First-principles data

optB88-vdW run on TiIrZn2 (#216) (remark: doubtful: it includes the strain energy of another functional's geometry) finished: formation energy = -0.38 eV/atom
LAK run on RbSrSb (#129) (remark: doubtful: it includes the strain energy of another functional's geometry) finished: formation energy = -0.87 eV/atom
HSE run on ScNiSn (#189) (remark: doubtful: it includes the strain energy of another functional's geometry) finished: formation energy = -0.72 eV/atom
r²SCAN run on Cd4HgO5 (#12) finished: formation energy = -1.05 eV/atom
SCAN run on Cs2PtSSe (#44) finished: formation energy = -1.09 eV/atom
r²SCAN run on CsRbNb2N4 (#216) finished: formation energy = -1.03 eV/atom
r²SCAN+D3(BJ) run on WMo2S4Te2 (Cm), sheet, 1 layer finished: formation energy = -0.68 eV/atom
OFR2 run on Ni8InSn2 (#71) (remark: doubtful: it includes the strain energy of another functional's geometry) finished: formation energy = -0.09 eV/atom
GGA-PBEsol run on VGeO4 (#109) finished: formation energy = -2.09 eV/atom
GGA-PBEsol run on CsRbScAgF6 (R3) finished: formation energy = -2.94 eV/atom
r²SCAN+rVV10 run on Hf2Zr3SSe9 (#8) (remark: doubtful: it includes the strain energy of another functional's geometry) finished: formation energy = -1.60 eV/atom
N12 run on Sn4Ge4SeSTe6 (#2) finished: formation energy = -0.15 eV/atom
r²SCAN run on CaPt4Ge2 (#136) finished: formation energy = -0.73 eV/atom
GGA-PBEsol run on Na2MgSnSe4 (#82) finished: formation energy = -0.86 eV/atom
HSE run on SrMgPdAg (#160) (remark: doubtful: it includes the strain energy of another functional's geometry) finished: formation energy = -0.49 eV/atom
MACE-MPA-0+D3(BJ) (machine-learned potential) run on CdZnO2 (#33) finished: formation energy = -1.36 eV/atom
RPA@r²SCAN run on Si3CN4 (Pm) finished: formation energy = -0.39 eV/atom
SCAN run on Cr3S4-type tricobalt tetraselenide (remark: doubtful: it includes the strain energy of another functional's geometry) finished: formation energy = -0.35 eV/atom [experimental value: Co0.75Se (alloy, γ): formation enthalpy -54.5 kJ/mol (298.15 K, recalculated from 700 K with estimated heat capacity, electrochemical cell EMF)]
rVV10 run on PbCdSn2S4 (#6), nanosheet, 1 layer finished: formation energy = -0.53 eV/atom
rev-vdW-DF2 run on HfSn2PtSe8 (#8), nanosheet, 1 layer finished: formation energy = -0.49 eV/atom
HSE run on Y2TeSe (P63/mmc) (remark: doubtful: it includes the strain energy of another functional's geometry) finished: formation energy = -1.81 eV/atom
PET-OMat-S (machine-learned potential) run on hafnium digermanide (#63) finished: formation energy = -0.48 eV/atom
r²SCAN+D3(BJ) run on SeS7 (#1) finished: formation energy = -0.06 eV/atom
DFT-LDA run on Sc3AlAs4S16 (#82) finished: formation energy = -0.67 eV/atom
HSE run on β-gadolinium molybdate (#113) (remark: doubtful: it includes the strain energy of another functional's geometry) finished: formation energy = -2.54 eV/atom
GGA-PBEsol run on Ti5Se2S2 (C2/m) finished: formation energy = -1.28 eV/atom
r²SCAN run on Ti4Pd4Zn (I4/mmm) finished: formation energy = -0.48 eV/atom
r²SCAN run on MoPt2S5Te (#8) (remark: doubtful: it includes the strain energy of another functional's geometry) finished: formation energy = -0.39 eV/atom
HSE run on Nb3W4Mo4 (#12) (remark: doubtful: it includes the strain energy of another functional's geometry) finished: formation energy = -0.07 eV/atom
GGA-PBEsol run on Sn2Ge8Se3S3Te4 (Amm2) finished: formation energy = -0.19 eV/atom
WC run on CsRbNa2Cu2P2 (Pm) finished: formation energy = -0.33 eV/atom
r²SCAN run on Ga7N3Sb2As2 (#1) finished: formation energy = -0.19 eV/atom